First-principles data

We ran GGA-PBEsol on monoclinic Ga2SSe2 in Cm (remark: doubtful) and found that its static εr is 11.2.